DFT results

Q: What does DFT (PBEsol) give for cubic Sr4S3O in Pm-3m, no. 221 (remark: doubtful: the cell and its end members may not have kept one structure)?
A: The excess enthalpy over a mechanical mixture of Fm-3m SrO and Fm-3m SrS is 154.9 meV per atom.